intermetallic Au₃Ag₇ (space group C2/m), (110) slab, 7.8 Å thick by OFR2 (remark: doubtful: it includes the strain energy of another functional's geometry) => surface energy 1.14 J/m2
Ti3VC2Sb2 (space group P3m1), (11-20) surface, 4.8 Å film by r²SCAN+SOC => work function 4.14 eV
intermetallic Ti₆ZnBi (space group Pm-3), substitutional Pb impurity at the Bi site (Pb_Bi), 1 out of 4 by rev-vdW-DF2 (remark: doubtful: it includes the strain energy of another functional's geometry) => substitution energy 0.14 eV
ordered Hf₀.₅Ti₀.₅Rh₃ (space group P4/mmm), neutral Rh-on-Ti antisite defect (Rh_Ti), 32-atom simulation cell, with respect to the elemental phases by r²SCAN+rVV10+SOC => formation energy 2.82 eV
GeHf₄N₂P (space group P-6m2), (11-20) slab, 6.6 Å thick by r²SCAN+SOC => density of states within about 0.2 eV of the Fermi level 0.515 states/eV per atom
GeS₂Sc₄ (space group P2₁/m) by r²SCAN+rVV10+SOC => density of states within about 0.4 eV of the Fermi level 0.591 states/eV per atom
ZrNi4In (space group F-43m), Sn substituting for In, 12.5% Sn by DFT (r2SCAN) => lattice constant a 6.862 Å, mean distance from the doped site to its 16 nearest neighbours 2.881 Å, change in volume per atom 0.032 %
intermetallic Y₆Rh₅Pd (space group Cmmm) by DFT (r2SCAN) => volume 20.2 Å³/atom
intermetallic La₈CoCu₂ (space group C2/m), substitutional Cd impurity at the Cu site (Cd_Cu), 1 out of 6 by DFT (r2SCAN) => density of states within about 0.4 eV of the Fermi level 1.134 states/eV per atom
intermetallic Co₅Cu₂ (space group Immm) by DFT-PBEsol => volume 10.6 Å³/atom
Ni₂O₇PV (space group Cm), substitutional Pd impurity at the Ni site (Pd_Ni), 1 out of 6 by r²SCAN+rVV10 (remark: doubtful: a missing or small moment may come from starting with too little spin, or none) => net spin moment of the cell 10 μB
Na₅O₄PTe (space group P4/nmm) by DFT-PBEsol => formation energy -1.83 eV/atom